Simulation summary

compound & symmetry & system & method & result \\
\hline
BeZnS2 & R3m & +3% biaxial strain in the (0001) plane & r2SCAN & hole mass (harmonic mean over directions) 0.473 m_e; energy relative to the unstrained cell 16.34 meV/atom; mean in-plane stress, positive in tension 4.909 GPa \\
GeCS4 & I-4 & - & r2SCAN & hole mass (harmonic mean over directions) 0.525 m_e \\